1. SnTiO4 in Cmmm: HSE06 hybrid DFT computed least direct gap 3.40 eV, computed band gap with spin-orbit coupling 3.40 eV
2. CuGeAsS in R3m: HSE06 hybrid DFT computed least direct gap 0.34 eV, computed band gap with spin-orbit coupling 0.34 eV, density 4.97 g/cm³, energy above competing phases -32 meV/atom
3. HgGa2Te2 in R-3m: HSE06 hybrid DFT computed least direct gap 1.15 eV
4. NiCs2As2 in Cmcm: HSE06 hybrid DFT computed least direct gap 1.82 eV, computed band gap with spin-orbit coupling 1.57 eV